Compound & Symmetry & Functional & DOS within ~0.4 eV of EF [states/eV per atom] \\
\hline
CGe2Pb3Si2 & Cm & HLE17 & 0.156 \\